Computed values

Calculations on Th3BiSb3 (R3c) with r²SCAN+rVV10 yield a formation energy from the elements of -1.04 eV per atom. With r²SCAN+DMFT at 600 K with a fixed double counting, paramagnetic, we obtain for LiScMg2Cr4Si4 (P4/nmm) a PM-state E_gap (DMFT) of 0.0 eV, a maximum root-mean-square z component of the instantaneous local moment in DMFT of 2.24 μB and a largest persistent on-site moment along one axis in the paramagnetic DMFT solution of 1.07 μB. With DFT (r2SCAN), we obtain for V2AuGe (Pmmn) a volume of 15.2 Å^3/atom. With DFT (r2SCAN), we obtain for τ-manganese aluminum a volumetric mass density of 4.90 g cm⁻³, an E_hull (compound itself excluded from the hull) of -66 meV/atom, an energy of cohesion of 3.74 eV per atom and a DOS at the Fermi level of 0.36 per eV per atom. Experimentally, MnAl (τ (L1_0), P4/mmm) has a density of 5.2 g/cm³. Calculations on CaIrO4 (P2/c) with DFT (r2SCAN) yield a formation energy from the elements of -1.63 eV per atom. With hybrid DFT (HSE06), we obtain for LiZr2N3 (P-3m1) a volume of 11.7 Å^3/atom. With DFT (r2SCAN), we obtain for Pt2CuGe (I4/mmm) a volumetric mass density of 15.40 g cm⁻³, an energy of cohesion of 5.04 eV per atom and a DOS at the Fermi level of 0.341 per eV per atom. Calculations on ZrCo3Ge3 (Pnma) with DFT (r2SCAN) yield a formation energy from the elements of -0.31 eV per atom. With DFT (r2SCAN), we obtain for a (001) slab of VPdAu (Imm2) a surface energy γ of 1.65 J m⁻². With r²SCAN+rVV10, we obtain for TlAgHgTe2 (Pnma) a volume of 29.7 Å^3/atom. Calculations on CuMgAlTe3 (P3m1) with r²SCAN+rVV10 yield a formation energy from the elements of -0.52 eV per atom. With DFT (r2SCAN), we obtain for MnTiN (P4/nmm) a largest site-resolved magnetic moment of 3.84 μB, a saturation magnetisation μ_0M_s of 0.00 T, a magnitude of the spin polarisation of the Fermi-level density of states of 0.00 % and an energy by which FM order is favored over the best competing order of -212.9 meV per magnetic atom. With r²SCAN+U, we obtain for InTi2RuO5 (P-1) a formation energy from the elements of -2.46 eV per atom. With r²SCAN+U, we obtain for rhodochrosite (manganese(II) carbonate) a largest site-resolved magnetic moment of 4.31 μB, a saturation magnetisation μ_0M_s of 0.00 T and an energy by which FM order is favored over the best competing order of -11 meV per magnetic atom. In experiments on MnCO3 (R-3c), the ordered moment is 5 μB (calcite, for Mn). With DFT (r2SCAN), we obtain for Ti4Si (Ibam) a volume of 16.3 Å^3/atom. With r²SCAN+rVV10, we obtain for In2WO5(O2) (P2_1/c) a volume of 11.7 Å^3/atom.